Calculated properties

When a (100) surface slab of TiNiSi₂ (approximately 11 Å thick, indexed in the ordered unit cell, with Ta on the outermost Ti sites) is calculated with HSE06, the density of states within about 0.2 eV of the Fermi level is 0.374 states/eV per atom.